clean Si(001) 2×1, reaction AsH3(g) → AsH2* + H* (dissociative adsorption) at facing atoms of two dimer rows (bare Si and bare Si), 2.36 nm² supercell by HSE06-D3(BJ)//r2SCAN+rVV10 (remark: r2SCAN+rVV10 missed its lab check on barriers; a state with two lone dangling bonds may have a lower, spin-polarized form) => activation barrier (from the adsorbed state) 0.19 eV, transition-state energy (relative to the separated reactants) -1.01 eV, reverse barrier 1.31 eV
amorphous SiO2 with 4.1 OH per nm², reaction O-H* + (O)2SiCl2* → (O)3SiCl* + HCl (later ligand exchange; following O-H* + SiCl4 → O-SiCl3* + HCl and then O-H* + O-SiCl3* → (O)2SiCl2* + HCl; the grafted Si is bonded to two O of the surface), 1.45 nm² cell by r2SCAN+rVV10 (remark: this method missed its lab check on barriers; a higher saddle may lie on the way; may be largely strain; one patch of a glass that a learned potential made) => activation barrier 1.96 eV, reverse barrier (from the adsorbed products) 1.17 eV